Q: What does r²SCAN give for monoclinic Ba₂Pd₆GeSb [C2/m, #12]?
A: The formation energy is -0.7 eV/atom.